the reaction TiF4(g) + 7/2 SiHCl3(g) + 4 H2(g) → TiSi2(s) + SiHF3(g) + 1/2 SiF2(g) + 21/2 HCl(g)
functional: r2SCAN+rVV10//rev-vdW-DF2
remark: this method missed its lab check, putting depositions too far uphill
reaction energy without zero-point or thermal corrections: 8.20 eV
Gibbs reaction energy at 200 °C, all gases at 1 bar each: 5.82 eV
Gibbs reaction energy at 300 °C, all gases at 1 bar each: 5.33 eV
Gibbs reaction energy at 400 °C, all gases at 1 bar each: 4.85 eV

beta-Ga2O3 in C2/m, interstitial H adjacent to Sn replacing Ga, charge 0, on the Ga site with 6 O at 1.94 to 2.07 Å, atom: Sn with 6 O at 2.02 to 2.12 Å, part of the defect
functional: r2SCAN ΔSCF
remark: such values missed their lab check, which had only other elements
ΔEB(Sn 3d) relative to Sn_Ga (q = +1): -0.36 eV
initial-state contribution to the Sn 3d core-level shift relative to substitutional Sn on the Ga site in charge state +1: -0.34 eV
core-hole screening contribution to the Sn 3d binding-energy shift with respect to substitutional Sn_Ga with charge +1: -0.02 eV

solid Fe(C10H16NO)(C5H5) (C10H16NO has SMILES CC([c-]1ccc(CO)c1)N(C)C), molecular crystal, space group P212121, 4 formula units per primitive cell
functional: PBE0-D4//rev-vdW-DF2
remark: the same calculation in rev-vdW-DF2 missed its lab check on differences between like compounds
sublimation energy excluding zero-point and thermal contributions: 123.2 kJ mol⁻¹
heat of sublimation at 298 K (approximated as static energy − 2RT): 118.2 kJ mol⁻¹
D4 London dispersion contribution to the sublimation energy (no vibrations): 109.0 kJ mol⁻¹

sapphire (Al2O3), As replacing Al, total magnetization (μB): 1 for q = +1, 0 for q = 0
functional: HISS
remark: one charge is never the lowest (negative U); such values missed their lab check
spectral width of the emission at T = 0 K (e⁻ capture, initial q = +1): 0.91 eV
PL FWHM (0 K, hole capture, initial charge 0): 0.77 eV

amorphous In-Ga-Zn oxide (In:Ga:Zn = 4:1:1), In atom (bonded to 6 O; to 5 O without the defect; 3.78 Å from the defect) at an O vacancy (charge +2; the missing O was bonded to 2 In and 1 Zn; nearest metals In at 2.3 Å, Zn at 2.4 Å, In at 2.6 Å, Zn at 2.9 Å and In at 3.1 Å)
functional: r2SCAN
remark: such values missed their lab check, which had only other elements; a learned potential made the glass
C_Q (e²qQ/h) of ¹¹⁵In: -234 MHz
asymmetry parameter of the nuclear quadrupole interaction: 0.63

MgO in Fm-3m, Hg replacing Mg, charge -1, spin 1/2, about Oh symmetry, nucleus: O with 6 Mg at 2.08 to 2.13 Å, 4.74 Å from the atom with the most spin, mean of 24 alike
functional: DD-PBE0 on HSE06 geometries
isotropic ¹⁷O HFCC: -3.68 MHz
anisotropic ¹⁷O hyperfine coupling constant b (A∥ = a + 2b): -0.20 MHz
¹⁷O nuclear quadrupole coupling e²Qq/h: 0.51 MHz
atomic spin population (Voronoi partitioning): 0.001 electrons

alpha-GaN, interstitial Li adjacent to B replacing Ga, charge +1, Cs symmetry, local vibrational mode: the 5th highest of 9, in a phonon gap
functional: r2SCAN
remark: its lab check passed, but had no case like this
harmonic isotope shift for ⁷Li → ⁶Li substitution at the defect Li site: 12.2 cm⁻¹
¹¹B→¹⁰B isotope shift of the harmonic frequency for the defect's B atom: 0.4 cm⁻¹

amorphous multicomponent oxide with In, Ga and Zn cations in a mole ratio of 2:3:1, O atom (bonded to 2 Ga and 1 Zn; 2.56 Å from the defect) at interstitial H (charge -1; as a hydroxyl; nearest metals Ga at 2.3 Å, Zn at 2.5 Å, Zn at 2.8 Å, Ga at 2.9 Å and In at 2.9 Å)
functional: HSE06 on r2SCAN geometries
remark: such values missed their lab check; a learned potential made the glass; it may ionize in a larger cell; metals trap two of the electrons, and in HSE06 such forms are almost never as stable as charge +1
¹⁷O quadrupole coupling C_Q (eQV_zz/h): 4.87 MHz